Q: What does PET-OMat-S (machine-learned potential) give for ScTe (P6₃/mmc) (biaxially strained by +0.8% in the (0001) plane)?
A: The strain energy Es is 0.754 meV per atom and the ⟨σ∥⟩ (tension positive) is 0.585 GPa.

Q: What does LDA give for In₂GaAlSe₄ (C2) (biaxially strained by +1.5% in the (001) plane)?
A: The strain energy Es is 1.936 meV per atom and the ⟨σ∥⟩ (tension positive) is 0.771 GPa.

Task: estimate the optB88-vdW result for orthorhombic perovskite KNbO₃ (biaxially strained by +1.6% in the (010) plane).
Answer: strain energy Es 6.375 meV per atom and ⟨σ∥⟩ (tension positive) 4.663 GPa

Q: What does r2SCAN give for AlB₃N₄ (P4̄m2) (under biaxial strain of +3.6% in the (001) plane, other dimensions fixed)?
A: The strain energy Es is 40.06 meV per atom and the ⟨σ∥⟩ (tension positive) is 24.58 GPa.

Task: estimate the SevenNet-l3i5 (machine-learned potential) result for HgGaAlS₃Se (P1) (under biaxial strain of -3% in the (010) plane, other dimensions fixed).
Answer: strain energy Es 12.80 meV per atom and ⟨σ∥⟩ (tension positive) -3.005 GPa

Task: estimate the MACE-MPA-0 (machine-learned potential) result for Co₃N (P6₃22) (+1.5% strain along [0001], no Poisson relaxation).
Answer: strain energy Es 1.898 meV per atom and uniaxial normal stress (compression negative) 4.228 GPa

Task: estimate the Hartree-Fock+SOC result for CdHgZn₂S₄ (P4̄2m) (+3.6% [110]/[001] shear strain).
Answer: strain energy Es 3.676 meV per atom and shear stress τ 1.333 GPa

Q: What does r2SCAN+rVV10 give for PbCd₃Se₃Te (Pmm2) (biaxially strained by +1.5% in the (010) plane)?
A: The strain energy Es is 2.102 meV per atom and the ⟨σ∥⟩ (tension positive) is 0.709 GPa.

Q: What does N12 give for InAl3SbAs3 (P3m1) (+3% biaxial strain in the (10-10) plane, other dimensions held)?
A: The strain energy Es is 20.07 meV per atom and the ⟨σ∥⟩ (tension positive) is 4.031 GPa.

Task: estimate the r2SCAN+D3(BJ) result for 1T-HfSe₂ (P3̄m1) (uniaxial [112̄0] strain of -1.6%).
Answer: strain energy Es 2.585 meV per atom and uniaxial normal stress (compression negative) -2.025 GPa

Q: What does EAM (force field) give for Ta7Pt (I4/mmm) (-0.5% uniaxial strain along [100])?
A: The strain energy Es is 0.249 meV per atom and the uniaxial normal stress (compression negative) is -0.891 GPa.

Q: What does r2SCAN+D3(BJ) give for SrAl₂S₄ (I422) (biaxially strained by +0.8% in the (110) plane)?
A: The strain energy Es is 0.968 meV per atom and the ⟨σ∥⟩ (tension positive) is 0.831 GPa.

Task: estimate the vdW-DF-C09 result for BaTiP₂S₈ (P3̄) (biaxially strained by +4.5% in the (0001) plane).
Answer: strain energy Es 25.30 meV per atom and ⟨σ∥⟩ (tension positive) 3.909 GPa

Task: estimate the LDA result for alpha-AgGaO2 (R-3m) (-3% uniaxial strain along [0001], other dimensions held).
Answer: strain energy Es 17.25 meV per atom and uniaxial normal stress (compression negative) -16.21 GPa

Q: What does r2SCAN give for L10 AuCu (P4/mmm) (uniaxial [100] strain of -2%) (remark: doubtful)?
A: The strain energy Es is 2.576 meV per atom.

Q: What does PBEsol give for BiGaF6 (R-3) (+0.5% biaxial strain in the (11-20) plane)?
A: The strain energy Es is 0.131 meV per atom and the ⟨σ∥⟩ (tension positive) is 0.273 GPa.

Task: estimate the LDA result for Sc3Pd2Ni (P4/mmm) (-3% uniaxial strain along [110], other dimensions held) (remark: doubtful).
Answer: strain energy Es 9.270 meV per atom

Q: What does PBEsol give for c-BN (+2.25% [110]/[001] shear strain)?
A: The strain energy Es is 4.228 meV per atom and the shear stress τ is 10.26 GPa.

Q: What does AM05 give for ScInN2 (P3m1) (-3% uniaxial strain along [1-100])?
A: The strain energy Es is 5.797 meV per atom and the uniaxial normal stress (compression negative) is -3.992 GPa.

Q: What does PBEsol give for AgCuAl₂O₄ (P6̄m2) (biaxially strained by -0.5% in the (0001) plane)?
A: The strain energy Es is 0.818 meV per atom and the ⟨σ∥⟩ (tension positive) is -1.830 GPa.

Task: estimate the MS-PBEl result for Ta₂Si₃C₄Ge (I4̄m2) (biaxially strained by -4.5% in the (110) plane) (remark: doubtful).
Answer: strain energy Es 41.29 meV per atom

Task: estimate the PBEsol result for CdZn₃Se₄ (P4̄m2) (under biaxial strain of +1.5% in the (110) plane, other dimensions fixed).
Answer: strain energy Es 4.293 meV per atom and ⟨σ∥⟩ (tension positive) 1.874 GPa

Q: What does LDA give for MoN₂ (P6̄m2) (biaxially strained by +2.25% in the (0001) plane)?
A: The strain energy Es is 18.67 meV per atom and the ⟨σ∥⟩ (tension positive) is 14.31 GPa.

Task: estimate the r2SCAN result for AgCu₅ (P4/mmm) (uniaxial [110] strain of -1.5%) (remark: doubtful: the k-mesh, or the interpolation on it, may be too coarse).
Answer: strain energy Es 0.878 meV per atom and uniaxial normal stress (compression negative) -0.511 GPa

Task: estimate the PBEsol result for Al₂B₄N₃P₃ (C222) (uniaxial [100] strain of -1.5%).
Answer: strain energy Es 2.474 meV per atom and uniaxial normal stress (compression negative) -5.076 GPa

Task: estimate the LDA result for MgZn₂O₃ (P3m1) (biaxially strained by +3% in the (0001) plane).
Answer: strain energy Es 16.98 meV per atom and ⟨σ∥⟩ (tension positive) 7.850 GPa

Q: What does PET-MAD-S 1.6+D3(BJ) (machine-learned potential) give for InAlCl6 (C2) (+1% biaxial strain in the (001) plane)?
A: The strain energy Es is 1.191 meV per atom and the ⟨σ∥⟩ (tension positive) is 0.775 GPa.

Q: What does HISS give for CdHg₃STe₃ (Amm2) (biaxially strained by +0.8% in the (001) plane) (remark: doubtful: the k-mesh, or the interpolation on it, may be too coarse)?
A: The strain energy Es is 0.818 meV per atom and the ⟨σ∥⟩ (tension positive) is 0.518 GPa.

Task: estimate the r2SCAN result for SiC (Imm2) (biaxially strained by -0.8% in the (100) plane).
Answer: strain energy Es 2.468 meV per atom and ⟨σ∥⟩ (tension positive) -4.542 GPa

Task: estimate the LDA result for Ge₂N₂O (Imm2) (biaxially strained by +1.6% in the (001) plane).
Answer: strain energy Es 4.482 meV per atom and ⟨σ∥⟩ (tension positive) 3.362 GPa

Task: estimate the MACE-MPA-0 (machine-learned potential) result for Pb4SeTe3 (P4/mmm) (+3% biaxial strain in the (110) plane, other dimensions held).
Answer: strain energy Es 18.16 meV per atom and ⟨σ∥⟩ (tension positive) 2.627 GPa

Q: What does PBEsol give for AlSiP (P3m1) (-4.5% uniaxial strain along [0001], other dimensions held)?
A: The strain energy Es is 23.67 meV per atom and the uniaxial normal stress (compression negative) is -8.381 GPa.